Dy2Fe3Ni9As7 (P-6)
functional: DFT-PBE
volume: 13.9 Å³ per atom

BaPbSn2O6 (Amm2), -0.8% biaxial strain in the (001) plane
functional: vdW-DF-C09
volume: 14.1 Å³ per atom

RuNi₃Ge₂Si₂ (Pm, #6), -1% equibiaxial strain in (001)
functional: DFT-PBEsol
volume: 12.7 Å³ per atom

Tl₃Mg (P6₃/mmc, #194)
functional: DFT (LDA)
volume: 25.2 Å³ per atom